Computed values

compound, space group, functional, remark, mixing energy relative to In2GaTe2S2 and Al2GaTe2S2 in the Pm structure [meV/atom]
AlInGaTe2S2, Pm, PBE, doubtful: the cell and its end members may not have kept one structure, 12.35